Simulation summary

Formula & Space group & System & Functional & Remark & Result & measured \\
\hline
Si$_{7}$C & P$\bar{4}$m2 & - & optB88-vdW & - & computed electronic band gap 0.00 eV & - \\
Al2Te5 & Cmc21 & -1% biaxial strain in the (001) plane & PET-OMAD-S+D3(BJ) (machine-learned potential) & - & E(ε) − E(0) 0.965 meV atom⁻¹; mean in-plane stress σ$_{∥}$ (positive = tensile) -0.573 GPa & - \\
Pb2TiNbO6 & P4/mmm & - & AM05 & - & density of electronic states g(E) within roughly 0.2 eV on either side of the Fermi level 0.245 states/eV per atom & - \\
Sr3Hg2Mg2P4 & P-3m1 & - & r²SCAN & - & wavenumber of the lowest-lying optical phonon at the Brillouin zone centre (negative if imaginary) 45.05 cm^-1 & - \\
Pb$_{2}$SnSTe$_{2}$ & P3m1 & - & r²SCAN & doubtful & hole conductivity effective mass (directional harmonic mean) 0.175 m_e & - \\
Al$_{3}$PAs$_{2}$ & P3m1 & ε_[1$\bar{1}$00] = +1%, uniaxial & GGA-PBEsol & without LO-TO splitting & maximum zone-center phonon frequency (no LO-TO splitting) 425 cm^-1 & - \\
Ti2Pt2GeSi & R3m & - & SevenNet-l3i5 (machine-learned potential) & without LO-TO splitting & maximum zone-center phonon frequency (no LO-TO splitting) 288 cm^-1 & - \\
Zr$_{2}$InN & R3m & - & GGA-PBEsol & - & compression modulus 143 GPa & - \\
Sn5PbTe6 & P-31m & - & LDA & - & density of electronic states g(E) within roughly 0.4 eV on either side of the Fermi level 0.205 states/eV per atom; shear modulus (VRH average) 20.71 GPa; E$_{Hill}$ 53.83 GPa; highest Γ-point phonon frequency of the simulation cell 133.7 cm^-1; Hill-averaged Poisson ratio 0.300; speed of sound (longitudinal, polycrystalline) 3.236 km s⁻¹ & - \\
PbSnS3 & C2/m & - & r²SCAN & without LO-TO splitting & maximum zone-center phonon frequency (no LO-TO splitting) 347 cm^-1 & - \\
diamond (carbon) & - & under biaxial strain of +2.4% in the (110) plane, other dimensions fixed & HSE06+BSE & - & BSE refractive index at 589 nm 2.546 & unstrained C (diamond, Fd-3m): refractive index = 2.417 (visible light) \\
CaIrZn & Imma & - & LDA & - & formation enthalpy -0.46 eV atom⁻¹ & - \\
CaSb$_{2}$TiO$_{6}$ & R3 & - & GGA-PBEsol & - & mean atomic volume 14.4 Å3/atom & - \\
MgCdZnS$_{3}$ & R3m & ε_[11$\bar{2}$0] = -2%, uniaxial & GGA-PBEsol & - & mean atomic volume 22.0 Å3/atom & - \\
InGaSeS & Pm & - & HSE & doubtful: the cell may not be fully relaxed & computed electronic band gap 1.29 eV & - \\
Ta$_{3}$Hg & Pm$\bar{3}$n & - & GGA-PBEsol & without LO-TO splitting & maximum zone-center phonon frequency (no LO-TO splitting) 206 cm^-1 & - \\
ZrRh2Cu & P4/mmm & - & vdW-DF3-opt1 & - & formation enthalpy -0.64 eV atom⁻¹ & - \\
Li$_{2}$ZnIn$_{2}$Se$_{4}$S & Cm & - & PET-OMat-S (machine-learned potential) & - & formation enthalpy -0.86 eV atom⁻¹ & - \\
ScGaAlN$_{3}$ & P3m1 & biaxial ε$_{∥}$ = +1.5%, (0001) plane & PET-MAD-S 1.6 (machine-learned potential) & - & mean atomic volume 9.9 Å3/atom & - \\
Mg$_{2}$Au$_{3}$Zn$_{3}$ & Amm2 & - & GGA-PBEsol & - & formation enthalpy -0.30 eV atom⁻¹ & - \\
Ga$_{5}$N$_{2}$As$_{3}$ & R3m & at 6 GPa & r²SCAN & - & mean atomic volume 16.9 Å3/atom & - \\
NiAs-type scandium monotelluride & - & biaxial ε$_{∥}$ = -2%, (11$\bar{2}$0) plane & GGA-PBEsol & - & density of electronic states g(E) within roughly 0.2 eV on either side of the Fermi level 0.776 states/eV per atom; E(ε) − E(0) 7.538 meV atom⁻¹; mean in-plane stress σ$_{∥}$ (positive = tensile) -2.439 GPa & - \\
In$_{3}$Ga$_{3}$S$_{3}$TeSe$_{2}$ & P31m & - & PBEsol+D3(BJ) & - & formation enthalpy -0.46 eV atom⁻¹ & - \\
15R-zinc(II) sulfide & - & ε_[1$\bar{1}$00] = -4.5%, uniaxial & DSH & - & computed electronic band gap 3.90 eV & unstrained ZnS (β, F-43m): band gap = 3.54 eV (300 K) \\
NaInZrF$_{6}$ & P312 & - & GW (G0W0@HSE06) & - & computed E$_{g}$ (direct) 7.672 eV & - \\
LiHfPtGa & F$\bar{4}$3m & - & HSE & - & compression modulus 150 GPa & - \\
MgHgO2 & C2/c & - & AFQMC & - & cohesive energy of the solid 3.538 eV atom⁻¹ & - \\
Ti$_{2}$GaO & R3m & - & r²SCAN & - & mean atomic volume 12.7 Å3/atom & - \\
Ag$_{3}$NO$_{3}$S & R3c & - & HSE & - & computed electronic band gap 2.83 eV & - \\
NbTi3C2 & Pm & - & r2SCAN+SOC & - & mean atomic volume 13.4 Å3/atom & - \\
Ag$_{2}$CuAuGa$_{8}$ & I4/mmm & - & HSE & - & density of electronic states g(E) within roughly 0.4 eV on either side of the Fermi level 0.267 states/eV per atom; ΔE$_{mix}$ vs. P4/mmm AgCuGa$_{4}$ and P4/mmm AgAuGa$_{4}$ 1.127 meV atom⁻¹ & - \\
MgZnSSe & R3m & at 0.5 GPa & GGA-PBEsol & - & static ε$_{r}$ 8.4 & - \\